First-principles data

rev-vdW-DF2 run on the reaction CHCHCHCHCHCC* → CCHCHCHCHCC* + H* on Mo(110) (remark: this method missed its lab check) finished: intrinsic activation energy of the surface step, from the adsorbed reactant = 0.53 eV